Calculated properties

| formula | space group | system | method | remark | result |
|---|---|---|---|---|---|
| Al(Me-amd)I2 adsorbed on Al/Ir-terminated IrAl(110) | - | Me-amd: N,N'-dimethylacetamidinate | rev-vdW-DF2 | this method missed its lab check on binding energies; an adsorbate has partly split; some starts fell apart, so it may be short-lived | harmonic free energy of adsorption at 10 Pa and 400 °C -0.20 eV |
| elementary step *CH<sub>3</sub>OH → *CH<sub>3</sub>O + *H on Rh(111) in the presence of 1.9 adsorbed MeCp per nm² | - | lateral cell area: 1.57 nm² | harmonic transition-state theory on RPBE//rev-vdW-DF2 | - | log10 k<sub>f</sub>(200 °C) in s⁻¹ 3.6; log10 k<sub>f</sub>(300 °C) in s⁻¹ 4.9; log10 k<sub>f</sub>(400 °C) in s⁻¹ 5.9; log₁₀(k_−1/s⁻¹), reverse step, per site with θ = 1 for each reacting adsorbate, T = 300 °C 7.6 |
| prereaction complex for gas-phase formation of Sc(OH)<sub>3</sub> and HCl from Sc(OH)<sub>2</sub>Cl and H<sub>2</sub>O by protonolysis | - | multiplicity = 1 | PBE0-D3(BJ)//ωB97X-D3(BJ) | not checked against measurements | relative enthalpy at 298 K (vs. separated reactants) -96.4 kJ/mol |
| the aqueous cleavage of the Si-O bond of Si(OH)3-OSiH3 (a cluster model of SiO2) by H3PO4 with H3O⁺ | - | 3 further explicit waters, etchant at 1 mol/L, its parts already together, associative path | PBE0-D3(BJ)/SMD//B3LYP-D4 | this method missed its lab check; a lower path may exist | Δ‡G at 25 °C (greatest increase from the reactants or any preceding local minimum) 75.3 kJ/mol; log10 of the per-bond transition state theory rate in s⁻¹ at 25 °C with 1 M preformed etchant complex -0.4 |
| a-InGaZnO (In:Ga:Zn = 4:1:1) | - | O atom (bonded to 4 In; 2.68 Å from the defect) at an O vacancy holding two H (charge 0; as two H on metals; the missing O was bonded to 3 In; nearest metals In at 2.1 Å, In at 2.2 Å, In at 2.2 Å, In at 3.0 Å and In at 3.4 Å) | LAK on r²SCAN geometries | such values missed their lab check; a learned potential made the glass | NQCC C_Q for ¹⁷O 1.95 MHz |
| trigonal Ni<sub>2</sub>Al<sub>3</sub> | #164 | F diffusing interstitially, along the fastest axis, parallel to the (001) plane, HF and H<sub>2</sub> partial pressures of 1 bar each, dilute-solution approximation, compound formation neglected | RPBE + harmonic transition-state theory on rescaled r²SCAN geometries and vibrations | not checked against measurements; the barrier within one plane is at rougher settings; one saddle of the network is mostly a move of host atoms, with an assumed prefactor; one hop wasn't confirmed by a DFT saddle, so a barrier may be higher; reaching this path from the most stable site may cost more | base-10 logarithm of the permeability in atoms per meter per second at 100 °C -2.4; base-10 logarithm of the permeability in atoms per meter per second at 400 °C 6.5; base-10 logarithm of the permeability in atoms per meter per second at 800 °C 10.8 |
| the gas-phase dissociative ionization e⁻ + S(OiPr)2 → S(OiPr) + OiPr⁺ (rearranged) + 2 e⁻ | - | - | CCSD(T)//ωB97X-D3(BJ) | not checked against measurements | E<sub>th</sub> (thermochemical, 0 K) 8.50 eV |
| α-cristobalite SiO<sub>2</sub>(101) with a single-silanol surface concentration of 4.9 × 10¹⁴ cm⁻² | - | reaction Y-O-H* + TiCl4 → Y-O-TiCl3* + HCl (next cycle's ligand exchange; following O-H* + YCp3 → O-Y(C5H5)2* + CpH and then O-Y(C5H5)2* + H2O → O-Y(C5H5)(OH)* + CpH and then O-Y(C5H5)(OH)* + H2O → O-Y(OH)2* + CpH; the grafted Y is bonded to three O and one OH of the surface), lateral cell size 1.63 nm² | RPBE//r²SCAN+rVV10 | not checked against measurements; a surface group had already gained or lost an atom, unlike in the equation; the starting fragment isn't quite the equation's | adsorption energy E<sub>ads</sub> of the reactant (negative = exothermic) -0.80 eV; ΔE<sub>rxn</sub> (separated reactants → separated products) -0.32 eV; E<sub>rxn</sub> at the preferred site among those considered (non-interacting reactants to non-interacting products) -0.70 eV; reaction energy ΔE<sub>r</sub> before product desorption, referenced to the separated reactants -0.53 eV; E<sub>des</sub> of the gas-phase product 0.21 eV |
| Co_1 on Nb(100) | - | - | transition-state theory on r²SCAN+rVV10 | this method missed its lab check on barriers | adatom hop rate per path along the easy diffusion direction at 25 °C 0.00019 s⁻¹; adatom hop rate per path along the easy diffusion direction at 100 °C 0.34 s⁻¹; adatom hop rate per path along the easy diffusion direction at 250 °C 1800 s⁻¹; adatom hop rate per path along the easy diffusion direction at 400 °C 200000 s⁻¹ |
| HfZrO<sub>4</sub> | #7 | complex of Ti replacing Hf and Al replacing Zr, ordered alloy, lowest-energy configuration for each charge state | HSE06 | the supercell may bias an open shell's anisotropy; a doubtful electronic state; its two charges lie on unlike sites or axes; it may have changed its form; not checked against measurements | defect level E(-1/-2) − E<sub>v</sub>, hydrostatic strain with ΔV/V₀ = -1.5% 4.039 eV |
| otherwise chlorine-saturated 2×1 germanium (001) surface | - | gain peak (mostly the antisymmetric Si-H stretch of SiH3 bonded to Ge) in the infrared difference spectrum (after less before, reacting groups only, field normal to the surface, 20 cm-1 line width) of the step SiH4(g) → SiH3* + H* (at the two atoms of one dimer (bare Ge and bare Ge)), A<sub>cell</sub> = 2.6 nm² | r²SCAN+rVV10 | the product may have lower forms | harmonic wavenumber 2263 cm-1 |
| rutile TiO<sub>2</sub> with 2 Ti replaced by Sc and 1 oxygen vacancy in a supercell of 8 formula units | - | coherent (110) epitaxy on MoO<sub>2</sub>, most stable of the configurations tested, Cm, axes in the ideal rutile setting with a ≤ b | GGA-PBEsol | not checked against measurements; for one orientation of the dopants; the film keeps a shear from its dopants' order; undoped rutile TiO2 comes out much too soft; includes local shifts around the defects | ionic polarisation using formal charges 4.4 μC/cm² |